Calculated properties

crystal & case & theory & remark & lowest diagonal component of the elastic dipole tensor in its principal axes, for charge state +2 and a Fermi level at the valence band edge (positive if it swells the crystal) [eV] & elastic dipole tensor, middle principal component, q = +2, E$_{F}$ at VBM, positive if the defect expands the lattice [eV] & maximum eigenvalue of the elastic dipole tensor P$_{ij}$ for q = +2 and E$_{F}$ = E$_{VBM}$ (positive = expansive) [eV] \\
\hline
monoclinic HfO$_{2}$ & complex of the Cu interstitial and In substituting for Hf (Cu$_{\mathrm{i}}$–In$_{\mathrm{Hf}}$), in its lowest form at each charge & DD-r²SCAN & not checked against measurements & 5.6 & 11.4 & 15.5 \\